We ran PBE0-D3(BJ)//ωB97X-D3(BJ) on gaseous Zn(NEtMe) (name: (ethylmethylamido)zinc) (remark: not checked against measurements; the ion is at best metastable) and found that its adiabatic ionization energy (AIE) is 7.04 eV.

We ran HSE06 ΔSCF on r2SCAN+rVV10 geometries on a surface Ti atom (bonded to 6 O; 3.5 Å below the surface's top heavy atom; one of 4 alike) of hydroxylated tetragonal SrTiO3(001), SrO-ended, with 3.3 OH that bridge two Sr and 3.3 lattice OH per nm² (remark: its lab check passed, but had no case like this; the real surface's full reconstruction is left out; the surface is metastable, as it has a lower form; its calibration, in a metal, may not carry over; less sure for a transition metal in a compound) and found that its Ti 2p3/2 BE (vs. E_vac, one-point calibration to experiment) is 460.48 eV.

We ran HSE06 on r2SCAN geometries on an In atom (bonded to 6 O; 3.45 Å from the defect) at an O vacancy holding two H (charge 0; as two H on metals; the missing O was bonded to 1 In and 2 Ga; nearest metals Ga at 1.8 Å, In at 2.1 Å, Ga at 2.9 Å, Ga at 3.0 Å and Ga at 3.3 Å) in amorphous ternary oxide containing indium and gallium in a mole ratio of 1 to 1 (remark: such values missed their lab check, which had only other elements; a learned potential made the glass; includes a lasting rearrangement of the glass) and found that its ¹¹⁵In nuclear quadrupole coupling constant (C_Q) is -272 MHz.

We ran PBE0-D3(BJ)/SMD//B3LYP-D4 with 12 explicit outer waters on the substitution of CH₂N₅⁻ for H₂O in aqueous [In(H₂O)₆]³⁺ to form [In(CH₃N₅)(OH)(H₂O)₄]²⁺ (ligand, in any protonation state: 5-aminotetrazolate) (remark: the same calculation in ωB97M-V/SMD missed its lab check; the method's mean absolute error on like measurements is 2.2 log units) and found that its lg K for complex formation at 25 °C is 5.7.

When ZrCl4 adsorbed on a full inhibitor layer of (dimethylamino)trimethylsilane (bound by SiMe3(NMe2) → SiC5H14N* + ½ H2; 2.0 per nm²) on bare W(110) (1.48 nm² cell, gas at 10 Pa) is calculated with transition-state theory on optB88-vdW//r2SCAN+rVV10 (remark: not checked against measurements; the inhibitors move aside, over an unknown barrier; with estimated vibrations), the log10(equilibrium coverage) of the molecularly adsorbed species at 250 °C, as a fraction of sites and with reactions neglected is -0.2.

We ran DFT (PBEsol) on the band of the antisymmetric As-H stretch of AsH2 bonded to Ge (one mode per cell) at the reacting site after the step AsH3(g) → AsH2* + H* (at the two atoms of one dimer (bare Ge and bare Ge)) on otherwise H-covered Si(001)-2×1 (2.4 nm² cell) (remark: not checked against measurements; the product may have lower forms) and found that its integrated IR absorption intensity per cell, polarised along the surface normal is 3.0 km/mol.

We ran HSE06 on r2SCAN geometries on a Zn atom (bonded to 3 O and 1 H; to 3 O without the defect; 1.69 Å from the defect) at an O vacancy holding one H (charge -1; as H on metal; the missing O was bonded to 2 Ga and 1 Zn; nearest metals Zn at 1.7 Å, Ga at 1.7 Å, Ga at 2.9 Å, Ga at 3.5 Å and In at 3.8 Å) in low-density a-InGaZnO₄ (ρ = 4.75 g/cm³) (remark: such values missed their lab check; a learned potential made the glass; metals trap two of the electrons, and in HSE06 such forms are almost never as stable as charge +1) and found that its C_Q (e²qQ/h) of ⁶⁷Zn is -23.4 MHz.

When gaseous SF (name: sulfur monofluoride) is calculated with ωB97M-V without VV10//ωB97X-D3(BJ) (remark: not checked against measurements), the static isotropic electronic polarizability α_iso is 3.31 Å^3.